Q: What does HSE06 give for a vanadium atom occupying an Al lattice site (site 1 of 3) in WAl5 (P6_322, #182) (1 in 40)?
A: The near-Fermi-level density of states (DOS, window half-width ≈ 0.4 eV) is 0.196 states/eV per atom.

Task: estimate the SCAN+rVV10 result for TaSn2S2Se4 (P3m1).
Answer: near-Fermi-level density of states (DOS, window half-width ≈ 0.4 eV) 0.238 states/eV per atom

Task: estimate the vdW-DF-cx result for Y2HfIr3 (P4/mmm, #123).
Answer: near-Fermi-level density of states (DOS, window half-width ≈ 0.4 eV) 0.527 states/eV per atom

Task: estimate the MS-PBEl result for a Zr atom occupying a Hf lattice site in HfNb2P (Cmcm, #63) (1 in 6).
Answer: near-Fermi-level density of states (DOS, window half-width ≈ 0.4 eV) 0.496 states/eV per atom